Compound; Case; Theory; Remark; Result
the reaction H2* + F* → HF* + H* on Ru/Si-terminated CsCl-type RuSi(110) precovered with 15.4 F per nm²; 0.97 nm² cell; rev-vdW-DF2; "the layer has a lower arrangement that the search missed; the surface itself rearranges; the layer rearranges into a lower form than its reference; the search may have missed a lower arrangement of the layer; may include a further rebuilding of the surface; the layer is metastable"; "d(H–H) at the saddle point for the bond being cleaved 0.94 Å; H–F distance in the transition state, forming bond 1.37 Å; magnitude of the TS imaginary frequency with the slab atoms held fixed 615 cm-1; Q_ads^TS (Bader, net) -0.39 e; ZPVE correction to the forward barrier height -0.05 eV"
H-H bond scission in adsorbed H2 to give 2 H* on Mo(110) precovered by 6.2 I nm⁻²; 1.12 nm² of surface per periodic cell; rev-vdW-DF2; -; "d(H–H) at the saddle point for the bond being cleaved 1.13 Å; magnitude of the TS imaginary frequency with the slab atoms held fixed 796 cm-1; Q_ads^TS (Bader, net) -0.36 e; ZPVE correction to the forward barrier height -0.09 eV"